- monoclinic RbNbF₅ (space group C2/c, No. 15): r²SCAN shifted to the HSE06 gap refractive index at 589 nm (along b) 1.49, refractive index at 589 nm (along a) 1.50, refractive index at 589 nm (along c) 3.38
- BaSeS2 (space group P-421m): r²SCAN+rVV10 shifted to the HSE06 gap refractive index at 589 nm (across c) 2.76, refractive index at 589 nm (along c) 2.64